First-principles data

1. amorphous ZrO2 film on amorphous Al2O3, O atom (bonded to 2 Zr at 1.94 to 1.96 Å with an angle of 164°; 2.5 Å from the defect's centre; 3.3 Å into the amorphous ZrO2 from the interface) at an O vacancy (charge +1; spin moment 1 μB; 5.7 Å into the amorphous ZrO2 from the interface) in a stack: HSE06 ΔSCF (remark: atoms' shifts narrowly missed their lab check; one small model of the interface; the mean of any spin-split line) ΔE_B(O 1s) relative to the same atom in the defect-free system 0.31 eV
2. amorphous SiO2 with 4.1 OH per nm², band of the O-C stretch of CH3 bonded to O (mixed with the Si-O stretch of O bonded to C and Si; the higher in wavenumber of 2 such; one mode per cell) at the reacting site after the step O-H* + SiPh(OMe)3 → O-SiPh(OMe)2* + MeOH, 1.5 nm² cell: rev-vdW-DF2 (remark: not checked against measurements; one small patch, and a learned potential made the glass; the product may have lower forms) infrared intensity per cell for polarization perpendicular to the surface 67 km/mol